Compound & Space group & Case & Theory & Remark & Result \\
\hline
Ba2SrZr3O9 & Cmmm & - & PBE & - & crystal density 5.791 g/cm^3; average nearest-neighbor distance 2.272 Å; cell parameter a 5.955 Å; b 17.85 Å; cell length c 4.209 Å; mean Zr-site bond distance (CN = 6) 2.104 Å \\
FeAsS & P21/c & +1% biaxial strain in the (100) plane & PBEsol & - & strain energy per atom 3.500 meV per atom; mean in-plane stress (negative in compression) 4.146 GPa \\
TaNbCo6 & P4/mmm & +1.6% biaxial strain in the (001) plane & PBEsol & - & computed band gap 0.00 eV \\
HfZrTiTe6 & R3 & - & LDA & - & volume 27.1 Å^3/atom \\
InGaN$_{2}$ & P3m1, no. 156 & under 6 GPa & PBE & - & volume change -3.851 % \\
TaNbC$_{2}$ & P-6m2, no. 187 & - & PBE & - & ΔE$_{f}$ -0.48 eV atom⁻¹ \\
InGaSbAs & Cm, no. 8 & - & PBE & doubtful: it includes the strain energy of another functional's geometry & ΔE$_{f}$ -0.17 eV atom⁻¹ \\
Co$_{2}$Ni$_{2}$GeSi$_{3}$ & Pm, no. 6 & - & PBE & - & ΔE$_{f}$ -0.45 eV atom⁻¹ \\